Calculations on the aqueous-phase hydrolysis of the Ge-Si linkage by H3O⁺ in the Ge(SiH3)2(OH)-SiH3 cluster representing SiGe (3 further explicit waters, etchant at 1 mol/L, direct path with no adduct) with PBE0-D3(BJ)/SMD//B3LYP-D4 (remark: this method missed its lab check; the change with temperature is unreliable; probably too high, as the hydronium must stay beside the bond; ωB97M-V's barriers for Ge and SiGe are far above those from measured etch rates) yield a log10 of the reaction rate per bond in 1/s from the Eyring equation at 80 °C with 1 M etchant of -14.8 and a log10 of the reaction rate per bond in 1/s from the Eyring equation at 160 °C with 1 M etchant of -11.5. Calculations on the aqueous oxidation of the Si-Si bond of Si(SiH3)2F-SiH3 (a cluster model of silicon) by H2O2 with HF (3 further explicit waters, etchant at 1 mol/L, its parts already together, multistep oxidation) with PBE0-D3(BJ)/SMD//B3LYP-D4 (remark: this method missed its lab check; the change with temperature is unreliable) yield a common logarithm of the transition-state theory (TST) rate per bond per second with 1 molar pre-associated etchant at 80 °C of -0.9. With r2SCAN-D4/SMD//B3LYP-D4, we obtain for Si-N bond scission by aqueous H3PO4 in Si(OH)3-NHSiH3 (a model cluster for Si3N4) (6 further explicit waters, etchant at 1 mol/L, associative path) (remark: this method missed its lab check; the change with temperature is unreliable; ωB97M-V's Si-N barriers are far below those from measured etch rates) a log10 of the reaction rate per bond in 1/s from the Eyring equation at 80 °C with 1 M etchant of 6.2 and a log10 of the reaction rate per bond in 1/s from the Eyring equation at 160 °C with 1 M etchant of 5.4. With LC-ωPBE-D3(BJ)/SMD//B3LYP-D4, we obtain for Ge-Si bond breaking by HF2⁻(aq) in SiGe modeled as a GeH2(SiH3)-SiH3 cluster (6 further explicit waters, etchant at 1 mol/L, direct path with no adduct) (remark: this method missed its lab check; the change with temperature is unreliable; ωB97M-V's barriers for Ge and SiGe are far above those from measured etch rates) a log10 of the reaction rate per bond in 1/s from the Eyring equation at 80 °C with 1 M etchant of -13.7. Calculations on Si-N bond scission by aqueous H3PO4 in Si(NH2)3-NH2 (a model cluster for Si3N4) (2 further explicit waters, etchant at 1 mol/L, associative path) with ωB97M-V/C-PCM//B3LYP-D4 (remark: this method missed its lab check; the change with temperature is unreliable; ωB97M-V's Si-N barriers are far below those from measured etch rates) yield a log10 of the reaction rate per bond in 1/s from the Eyring equation at 80 °C with 1 M etchant of 6.7 and a log10 of the reaction rate per bond in 1/s from the Eyring equation at 160 °C with 1 M etchant of 8.2. With ωB97M-V/C-PCM//B3LYP-D4, we obtain for HF-induced splitting of Ga(NH2)2(NH3)-NHGa(NH2)2(NH3) (GaN model cluster) at its Ga–N bond with H3O⁺ as co-reactant under aqueous conditions (3 further explicit waters, etchant at 1 mol/L, its parts already together, a path on which the metal first binds the new group) (remark: this method missed its lab check; the change with temperature is unreliable; the metal has fewer neighbors than in many solids, so may react far more easily than its film; the metal may hold too few waters; ωB97M-V's barriers on metals are below measured ones; forms with a further bridge, which can be much lower, were left out) a common logarithm of the transition-state theory (TST) rate per bond per second with 1 molar pre-associated etchant at 80 °C of 2.6. With LC-ωPBE-D3(BJ)/SMD//B3LYP-D4, we obtain for the H2O2-induced oxidation in water of the Ge–Si linkage in a GeHF2–SiH3 cluster representing SiGe (3 further explicit waters, etchant at 1 mol/L, multistep oxidation) (remark: this method missed its lab check; the change with temperature is unreliable; ωB97M-V's barriers for Ge and SiGe are far above those from measured etch rates) a log10 of the reaction rate per bond in 1/s from the Eyring equation at 80 °C with 1 M etchant of -4.8. Calculations on the aqueous oxidation of the Ga-Sb bond of Ga(OH)2(H2O)-SbH2 (a cluster model of GaSb) by H2O2 (3 further explicit waters, etchant at 1 mol/L, multistep oxidation) with LC-ωPBE-D3(BJ)/SMD//B3LYP-D4 (remark: this method missed its lab check; the change with temperature is unreliable; B3LYP-D4 and ωB97M-V disagree, so the saddle may be misplaced; the metal has fewer neighbors than in many solids, so may react far more easily than its film; the metal may hold too few waters; ωB97M-V's barriers on metals are below measured ones) yield a log10 of the reaction rate per bond in 1/s from the Eyring equation at 80 °C with 1 M etchant of -7.9.